Within r2SCAN, the (100) surface of ZrNb7 (Im-3m) is found to have a surface energy of 2.19 J/m².

a (201)-oriented AsP3Sn2Zn2 surface (C2) was studied in r2SCAN, where its surface energy equals 0.84 J/m².

The (11-1) surface of SnSi2O6 (C2/c) was studied in r2SCAN, where its surface energy equals 1.13 J/m².

a (210)-oriented B2NbTa2 surface (P4/mbm) was studied in r2SCAN, where its surface energy equals 3.45 J/m².

Within r2SCAN, the (100) surface of La6Mg23Bi (Fm-3m) is found to have a surface energy of 0.84 J/m².

a (103)-oriented Cd2SeTe surface (I-42d) was studied in r2SCAN+rVV10, where its surface energy equals 0.56 J/m².

Within r2SCAN, a (110)-oriented Ba3IrO9Sc2 surface (Immm) is found to have a surface energy of 1.19 J/m².

a (0001)-oriented N3Ta2Zn3 surface (R-3m) was studied in r2SCAN, where its surface energy equals 1.10 J/m².

Within r2SCAN, a (331)-oriented In9O8 surface (Fm-3m) is found to have a surface energy of 0.53 J/m².

Within r2SCAN, a (120)-oriented La2O9W2 surface (P-1) is found to have a surface energy of 0.68 J/m².

a (20-25)-oriented AsO6Sb3 surface (R-3m) was studied in r2SCAN+rVV10, where its surface energy equals 0.24 J/m².

Within r2SCAN, a (21-30)-oriented C2Ga6Ta9W surface (P312) is found to have a surface energy of 2.50 J/m².